| compound | space group | case | method | result |
|---|---|---|---|---|
| CaCo2Ga3 | Cmcm | - | HSE06 | density of states within about 0.4 eV of the Fermi level 0.399 states/eV per atom |
| Pd₂In₃ | P3̄m1 | - | optB86b-vdW | density of states within about 0.4 eV of the Fermi level 0.281 states/eV per atom |
| LaAgIn₅ | P4/mmm | - | HSE06 | density of states within about 0.4 eV of the Fermi level 0.375 states/eV per atom |
| ZrNbAlC | P3̄m1 | point defect Ge_Al, substituted fraction x = 1/8 | TM | density of states within about 0.4 eV of the Fermi level 0.376 states/eV per atom |
| Rh₂CuAl | P4/mmm | neutral point defect Cu_Rh, 32 atoms per supercell | r²SCAN | density of states within about 0.4 eV of the Fermi level 0.745 states/eV per atom |
| SrRh₂Ga₂ | Cmme | - | r²SCAN | density of states within about 0.4 eV of the Fermi level 0.385 states/eV per atom |
| RuRh₂NiAl₄ | P4mm | - | r²SCAN-L | density of states within about 0.4 eV of the Fermi level 0.308 states/eV per atom |
| SrRhGa₆ | P4/mmm | - | r²SCAN | density of states within about 0.4 eV of the Fermi level 0.320 states/eV per atom |
| Hf₃CoSi₃ | C2/m | point defect As_Si (next to 3 Co, 5 Hf and 1 Si), substituted fraction x = 1/18 | r²SCAN | density of states within about 0.4 eV of the Fermi level 0.470 states/eV per atom |
| LaMnFeSi₂ | I4̄m2 | neutral point defect Si_Mn, 25 atoms per supercell | PBEsol | density of states within about 0.4 eV of the Fermi level 0.777 states/eV per atom; spin polarisation near the Fermi level -18.08 %; net spin moment of the cell 9.664 μB; largest spin moment on one atom 1.934 μB |
| V₂PdAu₅ | I4/mmm | - | HSEsol | density of states within about 0.4 eV of the Fermi level 0.385 states/eV per atom; spin polarisation near the Fermi level 33.10 %; largest spin moment on one atom 2.677 μB |
| WMoNi₂ | P4/mmm | point defect Nb_W, substituted fraction x = 1/8 | HSE06 | density of states within about 0.4 eV of the Fermi level 0.629 states/eV per atom |
| Ti₂N | P3̄m1 | - | PBEsol | density of states within about 0.4 eV of the Fermi level 0.816 states/eV per atom |
| Pt3Al | Pm-3m | Ga substituting for Al, 1 in 8 | PBEsol | density of states within about 0.4 eV of the Fermi level 0.587 states/eV per atom |
| Sc₄RuIr₃ | I4/mmm | neutral point defect V_Ru, 32 atoms per supercell | HSE06 | density of states within about 0.4 eV of the Fermi level 0.239 states/eV per atom |
| TiIr2Al | I4/mmm | Ag substituting for Ir, 1 in 16 | r²SCAN | density of states within about 0.4 eV of the Fermi level 0.337 states/eV per atom |
| SnGe₅ | C222₁ | point defect N_Ge (site 2 of 4), substituted fraction x = 1/20 | HSE06 | density of states within about 0.4 eV of the Fermi level 0.091 states/eV per atom |
| Cr₃Si₄ | I4/mmm | - | r²SCAN+rVV10 | density of states within about 0.4 eV of the Fermi level 0.356 states/eV per atom |
| Ti₂ZnSn | P4/mmm | point defect Al_Sn, substituted fraction x = 1/8 | PBEsol | density of states within about 0.4 eV of the Fermi level 0.806 states/eV per atom |
| LaPd₂SbP | Cmme | point defect Ag_Pd (5-fold site), substituted fraction x = 1/12 | HSE06 | density of states within about 0.4 eV of the Fermi level 0.293 states/eV per atom |
| HfTiAsP | P6̄m2 | - | HSE06 | density of states within about 0.4 eV of the Fermi level 0.261 states/eV per atom |
| BaOsBiO₆ | P312 | neutral point defect Cuᵢ, 27 atoms per supercell | OFR2 | density of states within about 0.4 eV of the Fermi level 0.293 states/eV per atom; spin polarisation near the Fermi level 46.02 %; net spin moment of the cell 4 μB; largest spin moment on one atom 0.931 μB |
| WTi₇Si₅Ge₃ | Pm | neutral point defect V_Si (site 2 of 5), 32 atoms per supercell | OFR2 | density of states within about 0.4 eV of the Fermi level 0.667 states/eV per atom |
| bcc Ta | - | point defect Cr_Ta, substituted fraction x = 1/32 | r²SCAN+rVV10 | density of states within about 0.4 eV of the Fermi level 1.206 states/eV per atom |